First-principles data

the aqueous cleavage of the Si-O bond of Si(OH)3-OB(OH)2 (a cluster model of borosilicate glass) by two HF, 3 further explicit waters, etchant at 1 mol/L, its parts already together, associative path
functional: ωB97M-V/SMD//B3LYP-D4
remark: this method missed its lab check; the change with temperature is unreliable
Gibbs energy barrier at 80 °C (largest rise from the reactants or any minimum reached first): 70.3 kJ/mol
log10 of the Eyring rate per bond in s⁻¹ (80 °C, 1 mol/L of preassociated etchant): 2.5

aqueous Ge–Si hydrolysis (cluster: GeH2(OH)-SiH3, model for: SiGe, reagent: H2O, assisting species: H3PO4), direct reaction in 1 M etchant without forming an adduct, 3 extra explicit solvent waters
functional: ωB97M-V/SMD//B3LYP-D4
remark: this method missed its lab check; the change with temperature is unreliable; ωB97M-V's barriers for Ge and SiGe are far above those from measured etch rates
Gibbs energy barrier at 80 °C (largest rise from the reactants or any minimum reached first): 182.5 kJ/mol
log10 of the Eyring rate per bond in s⁻¹ (80 °C, 1 mol/L of etchant): -14.1
Gibbs energy barrier at 160 °C (largest rise from the reactants or any minimum reached first): 198.1 kJ/mol
log10 of the Eyring rate per bond in s⁻¹ (160 °C, 1 mol/L of etchant): -10.9